Calculated properties

Crystal, Symmetry, Case, Functional, Remark, Result
rock-salt PbSe, -, Ag incorporated on the Pb sublattice (Ag(Pb)), DD-RSH-CAM, -, "nearest-neighbour Ag–Se distance, charge state -1 2.87 Å; Ag dopant offset from the lattice site at q = -1 0.26 Å"
clean InAs(110), -, "reaction Al (adatom) + In (top layer) → Al (top layer) + In (adatom) (incorporation of an adatom), 1.57 nm² cell", HSE06-D3(BJ)//r2SCAN+rVV10, not checked against measurements; its electronic state is in doubt, incorporation energy (negative if favorable) -0.93 eV
diffusion of the pair of substitutional Mn and a vacancy on Ti sites along the (131) twin boundary in C54 TiSi2, -, with a the shortest axis and c the longest, RPBE, not checked against measurements, segregation energy relative to the same defect in bulk TiSi2 (negative = favourable) -1.18 eV
a single Cu adatom on one layer of pseudomorphic Co on Rh(111), -, -, transition-state theory on PBEsol, "not checked against measurements; the added element's arrangement is assumed; only a scale, as the barrier is under 3 kT", adatom hop rate per path along the easy diffusion direction at 250 °C 2.7e+11 s⁻¹; adatom hop rate per path along the easy diffusion direction at 400 °C 4.5e+11 s⁻¹
hexagonal La2O3, P-3m1, "C incorporated on the O sublattice (C(O)), net spin 1 μB at charge +1 and 2 μB at charge 0, in a metastable form at charge 0", DD-r2SCAN, one charge is never the lowest (negative U); the host also self-traps holes; such values missed their lab check, emission linewidth at 0 K for hole capture by the 0 charge state 0.44 eV
the reaction Al(CH3)2Cl* → Al(CH3)Cl* + CH3* on Al-terminated θ-CuAl2(001) precovered with 6.8 I per nm², -, 1.46 nm² cell, harmonic transition-state theory on rev-vdW-DF2, "this method missed its lab check on clean surfaces' barriers; the saddle has no imaginary mode on a rigid slab; the surface itself rearranges; the layer rearranges into a higher form than its reference, and a lower one may exist; may be too fast, as any rise to the separated fragments isn't counted", "lg(k_fwd/s⁻¹) at 200 °C -3.8; lg(k_fwd/s⁻¹) at 300 °C -1.3; lg(k_fwd/s⁻¹) at 400 °C 0.5; common logarithm of the reaction probability per surface collision from the gas phase at 300 °C, layer blocking not included -13.5"
unsupported (011) nanosheet comprising 4 cationic layers of orthorhombic Pca21-Hf0.5Zr0.5O2, -, "polar axis c, Hf and Zr in alternate planes, with 1 × (OH⁻ added on the positive face and H⁺ added on the negative face) per 37 Å² cell", HSE06 on r2SCAN+rVV10 geometries, not checked against measurements; the bare film is only metastable; sensitive to the arrangement of H, "ionisation energy minus that of the adsorbate-free film (taken from the bulk valence band edge, mean of both sides) 0.24 eV"
monoclinic ZrO2, P21/c, "La incorporated on the Zr sublattice complexed with Cl incorporated on the O sublattice (La(Zr)–Cl(O)), charge -1, spin 1/2, on the O site with 3 Zr at a mean 2.09 Å, about C1 symmetry, nucleus: Cl with 2 Zr at 2.46 to 2.49 Å, 2 O at 2.60 to 2.67 Å and 1 La at 2.78 Å, part of the defect, 2.49 Å from the atom with the most spin", r2SCAN on HSE06 geometries, -, spin density integrated over the atom's Voronoi cell 0.013 electrons
surface reaction HCOOH_ads → COOH_ads + H_ads on Mo(321) with 3.6 × 10¹⁴ cm⁻² of preadsorbed N(CH3)2, -, 1.11 nm² cell, optB88-vdW//rev-vdW-DF2, the same calculation in rev-vdW-DF2 missed its lab check on clean surfaces' barriers; any barrier to entering the layer is left out, ETS − E(gas-phase reactant) -1.26 eV
transition state for diffusion of N into the stepped Ru(10-15) surface, -, "the most weakly bound atom of an adsorbed layer of 4.9 N atoms/nm² (5 per cell), with the others left on the surface, between its most stable site up to 2.15 Å deep and that 2.15 to 4.3 Å deep", rev-vdW-DF2, -, maximum displacement of a substrate atom due to all N atoms in the supercell 0.43 Å; elastic energy stored in the cell's host lattice by all its nitrogen atoms 2.43 eV
"Ge(111), with one H on each top Ge atom", -, "etch step (*Ge)SiF3 + HF(g) → *GeH + SiF4(g) (HF breaking the last Si-Ge back bond), 1.25 nm² cell", r2SCAN+rVV10, "its k-points omit Γ, so the gap may be too wide", vacuum-referenced energy of the slab's lowest unoccupied state after reaction and desorption of any volatile product -3.20 eV
zirconium nitride ZrN, Fm-3m, "in compression along [111], other stresses relaxed", r²SCAN, -, smallest eigenvalue ρv² of the acoustic tensor under 18% compressive strain 50.1 GPa
second transition state for NH3-assisted hydrolysis of the Si–Ge bond in the SiGe cluster model Si(OH)3-GeH3 in aqueous solution, -, "3 further explicit waters, etchant at 1 mol/L, associative path; at this point: H transfer", ωB97M-V/SMD//B3LYP-D4, -, Wiberg bond order (WBO) of the silicon–germanium bond to the leaving group 0.84; net atomic charge of the silicon centre from intrinsic atomic orbitals 1.56 e; IAO charge on the leaving Ge 0.09 e
GaAlSb2, P-4m2, "interstitial N, an ordered alloy", r2SCAN+rVV10 with HSE06 band edges, "a lower state may be missing; spin-orbit coupling matters here, and is left out; a charge may not be stable", trap level Et − Ev (+/0) 0.08 eV; trap depth Ec − Et (+/0) 1.01 eV
the aqueous cleavage of the Si-N bond of Si(NH2)2(OH)-NH2 (a cluster model of silicon nitride) by two HF, -, "3 further explicit waters, etchant at 1 mol/L, its parts already together, associative path", ωB97M-V/C-PCM//B3LYP-D4, this method missed its lab check, "Gibbs free energy of the reactant complex relative to the separated reactants at 25 °C -10.5 kJ/mol; ΔG‡(TS1) vs. separated reactants (Si–F formation, 25 °C) 5.9 kJ/mol; Gibbs free energy at 25 °C of adduct intermediate Int1 referenced to the infinitely separated reactants -49.7 kJ/mol; G(TS2) − G(separated reactants) for H transfer at 25 °C -41.3 kJ/mol; G(INT2, adduct) − G(separated reactants) at 25 °C -89.1 kJ/mol; Gibbs energy ΔG of the Si–N bond-breaking transition state TS3 at 25 °C referenced to infinitely separated reactants -45.4 kJ/mol"
amorphous InGaZnO4 of low density (5.24 g/cm³), -, "O atom (bonded to 2 In and 2 Zn; 3.36 Å from the defect) at an O vacancy with one H 3.7 Å away (charge -1; as H on metal; the missing O was bonded to 1 In and 2 Zn; the metals nearest to the vacant site are In at 1.7 Å, Zn at 1.8 Å, Zn at 1.9 Å, Zn at 2.5 Å and Zn at 3.2 Å)", r²SCAN, "not checked against measurements; a learned potential made the glass; metals trap two of the electrons, and in HSE06 such forms are almost never as stable as charge +1; without the cell's charged background, about 0.2 eV higher per unit of positive charge; with the core hole its sign may differ", "initial-state O 1s core-level shift (CLS) from the mean O binding energy in the defect-free film -0.28 eV; O 1s BE shift (initial state only, same atom, defective minus pristine) -0.24 eV"
unpassivated Cu(110) surface, -, "reaction CoCp(CO)2 → Co(C5H5)(CO)* + CO* (dissociative adsorption), 1.08 nm² cell", RPBE//r2SCAN+rVV10, not checked against measurements, "energy of the product relative to the separated reactants 0.16 eV; ΔE_rxn from the separated reactants to the product, at the most favourable site found -0.08 eV"
"Zn-doped γ-InSe (space group R3m), 6.25% Zn on the In sublattice, 1.1×10²¹ cm⁻³", -, "bulk layered crystal, periodic array of neutral dopants, site beside 3 Se and 1 In (in its layer's lower half, along z), at the undoped r2SCAN+rVV10 lattice, site symmetry 3m, no spin-orbit coupling", r2SCAN on r2SCAN+rVV10 geometries, "not checked against measurements; another form is close in energy, and other methods may prefer it; the mass is rough, as the band is strongly mixed", "v_doped/v_undoped (band velocity at the Fermi surface, supercell folding corrected) 1"
an antiparallel bilayer of MgCl2 on PtS2 in AbC BaC stacking, -, "sites lettered from the bottom, anions in capitals, strained to a common lattice", r2SCAN+rVV10, not checked against measurements, E_tot − E_tot(AbC AcB stacking) -0.36 meV per unit cell; interlayer separation measured between the facing planes of atoms 3.138 Å; dipole potential step (upper vacuum relative to lower vacuum) 137.8 mV; rigid-layer shear mode frequency 18.3 cm⁻¹; rigid-layer LBM frequency 36.4 cm⁻¹; net number of electrons transferred per unit area from the lower layer to the upper layer -3.49 ×10¹² cm⁻²
amorphous In-Ga-Zn oxide (In:Ga:Zn = 1:4:1), -, "In atom (neighbours O at 2.11, 2.20, 2.22, 2.25, 2.28 and 2.29 Å; nearest metal Ga at 3.28 Å; 6.25 Å from the defect) at an O vacancy with one H 4.3 Å away (charge 0; as H on metal; the missing O was bonded to 3 Ga; the metals nearest to the vacant site are Ga at 1.7 Å, Zn at 2.0 Å, In at 2.1 Å, Ga at 3.1 Å and Zn at 3.4 Å)", HSE06 on r2SCAN geometries, not checked against measurements; a learned potential made the glass; this method's Ga and In couplings were 30 to 70% too small in two measured radicals; the isotropic part lacks core polarization; this form is never the stable one in HSE06, ¹¹⁵In isotropic hyperfine coupling constant 17.6 MHz; smallest-magnitude principal value of the ¹¹⁵In hyperfine tensor 17.3 MHz; ¹¹⁵In hyperfine coupling tensor principal component (intermediate in magnitude) 17.6 MHz; ¹¹⁵In HFCC (largest-magnitude principal component) 17.9 MHz
alpha-quartz SiO2, -, "Na at an interstitial site complexed with N incorporated on the O sublattice (Na(i)–N(O)), charge +1, spin 1/2, about C1 symmetry, nucleus: Si with 3 O at 1.59 to 1.63 Å and 1 N at 1.72 Å, 1.72 Å from the atom with the most spin", HSE, the isotropic part lacks core polarization, ²⁹Si Fermi contact term 37.4 MHz; ²⁹Si anisotropic hyperfine parameter b (with A∥ = a + 2b) 0.51 MHz
W-site P in amorphous Ta40W35Si25, -, mean over sites, PBEsol on r2SCAN geometries, not checked against measurements; a learned potential made the glass; only 1 site gave a value; sites were chosen for an easy hop of the host's atom, "vacancy binding energy, Eb, with a neighbouring W vacancy (positive if attractive) 0.57 eV; vacancy-mechanism activation energy referenced to W self-diffusion, ΔEm − Eb with Eb positive for attraction -1.60 eV"
wurtzite GaN, P63mc, "interstitial W, charge +1, spin 1/2, about Cs symmetry, nucleus: Ga with 2 N at 1.87 to 1.89 Å and 1 W at 2.34 Å, 2.34 Å from the atom with the most spin, mean of 2 alike", HSE, -, nuclear quadrupole coupling constant (NQCC) of gallium-69 99.6 MHz; asymmetry parameter of the electric-field-gradient (EFG) tensor 0.10; spin density integrated over the atom's Voronoi cell 0.044 electrons; site-projected net spin of s character (PAW sphere) 0.005 electrons; PAW-sphere p spin population of the atom 0.014 electrons; d-orbital spin population in the atom's PAW sphere 0.010 electrons
second intermediate in the aqueous cleavage of the Si-Si bond of Si(OH)3-SiH2SiH3 (a cluster model of silicon) by HF, -, "3 further explicit waters, etchant at 1 mol/L, associative path; at this point: with the bond broken and a new group on the center", ωB97M-V/SMD//B3LYP-D4, -, "net atomic charge of the silicon centre from intrinsic atomic orbitals 2.00 e; IAO charge on the leaving Si -0.29 e; WBI(Si–F, new bond) 0.62"